* MgZnSe2 [Pmma]: GGA-PBEsol cell volume per atom 22.2 Å³/atom